Computed values

monoclinic Y2ScAlO6 [C2/m, monoclinic]; SCAN; electron effective mass 0.96 m_e
rhombohedral MgLa2TiO6 [R-3, rhombohedral]; TM (remark: doubtful); electron effective mass 2.21 m_e
rhombohedral CdPb4S4Se [R3m, rhombohedral], uniaxial ε_[11-20] = +2.25%, ε_⊥ = 0; r²SCAN (remark: doubtful); electron effective mass 0.19 m_e
monoclinic ScOF [P21/c], -1% biaxial strain in the (001) plane; r²SCAN; electron effective mass 2.46 m_e
tetragonal MgZn4SSe4 [I-4m2, tetragonal]; GAM; electron effective mass 0.14 m_e
monoclinic Rb2KNaCu2Sb2 [Pm, monoclinic]; GGA-PBEsol (remark: doubtful: it relaxed to a cell whose proportions differ from the given one's by over 8%); electron effective mass 0.49 m_e
trigonal MgS (magnesium sulphide) [P3m1, trigonal]; r2SCAN+rVV10; electron effective mass 0.27 m_e
tetragonal Al4PAsSb2 [I-42m, tetragonal]; GGA-PBEsol; electron effective mass 0.31 m_e
trigonal Al6Se5S [P3m1, trigonal], at a pressure of 1 GPa; rev-vdW-DF2; electron effective mass 0.42 m_e
monoclinic ZnN6 [C2, monoclinic], at a pressure of 4 GPa; r²SCAN (remark: doubtful); electron effective mass 0.98 m_e
ZnO [P3m1], +3.6% biaxial strain in the (0001) plane, other dimensions held; GGA-PBEsol; electron effective mass 0.11 m_e [experiment: unstrained ZnO (hexagonal (C6v), P63mc): electron mass 0.28 m_e (single crystal)]
HfGeO4 [Pmmn], on the lattice of HfTiO4; r²SCAN; electron effective mass 0.28 m_e
triclinic AsSI (arsenic sulfoiodide) [P-1, triclinic]; DFT-LDA; electron effective mass 0.48 m_e
tetragonal CuC4N6 [P42/mnm, tetragonal], same cell size and shape as MnC4N6; DFT-LDA (remark: doubtful); electron effective mass 8.12 m_e
C22H32Se4 [P-1], on the lattice of C22H32S4; HSE06+D3(BJ) (remark: doubtful); electron effective mass 4.00 m_e
rhombohedral PbZn6Te7 [R3m, rhombohedral], same cell size and shape as CdZn6Te7; GGA-PBEsol; electron effective mass 0.77 m_e
orthorhombic Ta2O5 (tantala) [Pbam, orthorhombic], uniaxial strain ε = +2% along [100]; r²SCAN; electron effective mass 0.72 m_e
tetragonal MgAg2ZrSe4 [I-4, tetragonal], under biaxial strain of +3.6% in the (001) plane; rMS-RPBEl; electron effective mass 0.73 m_e
triclinic C6Al2Cl10N2S4 [P-1, triclinic], at a pressure of 0.5 GPa; GLLB-SC (remark: doubtful); electron effective mass 2.52 m_e
monoclinic C7H8N4Te [P21, monoclinic], under biaxial strain of -3% in the (010) plane; r2SCAN+D3(BJ) (remark: doubtful); electron effective mass 3.92 m_e
tetragonal Tl2CdTiS4 [I-42m, tetragonal]; r²SCAN; electron effective mass 0.34 m_e
C8H18N2O4 [C2/m], at 4 GPa; mTASK (remark: doubtful); electron effective mass 2.20 m_e
triclinic Al3GaP4S12Se4 [P1, triclinic]; GGA-PBEsol; electron effective mass 0.70 m_e
trigonal In3Y4BN8 [P3m1, trigonal], at a pressure of 5 GPa; r²SCAN; electron effective mass 0.14 m_e
monoclinic C13H11Br2N2Sb [Cm, monoclinic]; HSE; electron effective mass 3.16 m_e
AgHSe [Cc]; WC; electron effective mass 0.19 m_e
orthorhombic CsKS [Pnma, orthorhombic], same cell size and shape as RbKS; MS-PBEl; electron effective mass 0.33 m_e
trigonal AgAlS2 (silver aluminium sulfide) [P3m1, trigonal]; TASK (remark: doubtful); electron effective mass 0.27 m_e
rhombohedral SrSnHf2O6 [R3, rhombohedral]; DFT-LDA; electron effective mass 1.16 m_e
orthorhombic Sr2CaSe3 [Cmcm, orthorhombic]; r²SCAN (remark: doubtful); electron effective mass 0.55 m_e
monoclinic RbNaZnS2 [C2/c, monoclinic]; AM05; electron effective mass 0.26 m_e
Ag3NbSe3Te [R3m]; SCAN; electron effective mass 1.15 m_e